First-principles data

We ran rVV10 on Mo3NbS7Se (No. 8) and found that its DOS within ~0.4 eV of EF is 0.324 states/eV per atom.